First-principles data

Nb2Pt3 in Immm
functional: PBEsol
ΔEf: -0.7 eV/atom

LaHfNbN3 in No. 11
functional: HSE06
remark: doubtful: it includes the strain energy of another functional's geometry
ΔEf: -1.5 eV/atom

Mn2FePd3Ni3 in No. 155
functional: MACE-MPA-0 (machine-learned potential)
remark: not the ground state
ΔEf: 0.0 eV/atom

ordered Hg0.5Zn0.5Se0.5Te0.5 in No. 31
functional: MACE-MPA-0 (machine-learned potential)
ΔEf: -0.4 eV/atom

ordered Bi2Si0.5Ge0.5O5 in No. 8
functional: r2SCAN
ΔEf: -1.8 eV/atom

Co2Ni in No. 139
functional: PBEsol
ΔEf: 0.0 eV/atom

Sr2Bi2O2S3 in C2/m
functional: HSE06
ΔEf: -1.6 eV/atom

RuSn3Pb5 in No. 38
functional: r2SCAN+SOC
ΔEf: 0.1 eV/atom

MnPtS4 in No. 10
functional: LDA
remark: doubtful: it includes the strain energy of another functional's geometry
ΔEf: -0.5 eV/atom

TaMo2S6 in No. 8, sheet, 1 layer
functional: vdW-DF-cx
remark: doubtful: it includes the strain energy of another functional's geometry
ΔEf: -1.1 eV/atom

WRuNi2 in No. 119
functional: PET-OMat-S (machine-learned potential)
ΔEf: 0.0 eV/atom

InAt3 in C2/m
functional: r2SCAN+SOC
remark: doubtful: it includes the strain energy of another functional's geometry
ΔEf: -0.4 eV/atom

Sr2BiSbO4BrCl in No. 6
functional: PBEsol
ΔEf: -2.1 eV/atom

SrInBF6 in P1
functional: HSE06
remark: doubtful: it includes the strain energy of another functional's geometry
ΔEf: -3.0 eV/atom

Pd3Te3Se in No. 8
functional: r2SCAN
ΔEf: -0.3 eV/atom

Cd4HgO5 in I4/m
functional: SevenNet-0 (machine-learned potential)
ΔEf: -0.9 eV/atom